Simulation summary

cubic Y2O3, yttrium–oxygen divacancy, charge 0, spin 1/2, on the Y site with 6 O at a mean 2.28 Å, about C1 symmetry, nucleus: O with 3 Y at 2.12 to 2.22 Å, 3.28 Å from the atom with the most spin by HSE (remark: this charge is never the stable one) => ¹⁷O A_iso -2.75 MHz, ¹⁷O anisotropic HFCC A_aniso (A∥ = A_iso + 2A_aniso) -3.46 MHz, atomic spin population (Voronoi partitioning) 0.020 electrons, p contribution to the site's PAW-sphere spin magnetisation 0.018 electrons
zinc-blende InP [F-43m], Cr-for-In substitution, μ_tot(q = +1) = 2 μB, μ_tot(q = 0) = 3 μB by HISS (remark: may be a broken-symmetry spin state; such values missed their lab check) => luminescence band width at 0 K for capture of an electron by the defect with charge +1 0.15 eV
palladium in place of an ruthenium atom in amorphous Ru80P20, mean across local environments, one per site by RPBE on r2SCAN geometries (remark: not checked against measurements; a learned potential made the glass; sites were chosen for an easy hop of the host's atom) => vacancy binding energy, Eb, with a neighbouring Ru vacancy (positive if attractive) 0.26 eV, vacancy exchange barrier with a neighboring Ru vacancy 0.73 eV
4H-SiC [P63mc], Si-on-C antisite paired with a Mg-for-Si substitution, on the quasi-cubic site of C and the quasi-cubic site of Si, net spin 0 μB at charge 0 and 1 μB at charge -1 by DD-r2SCAN (remark: such values missed their lab check) => vertical emission energy for radiative electron capture at charge state 0 1.59 eV, vertical defect-to-conduction-band transition energy, initial charge -1 2.31 eV, vertical transition energy for radiative hole capture, initial charge state -1 1.19 eV, optical ionization energy (vertical) for hole detrapping from charge 0 1.91 eV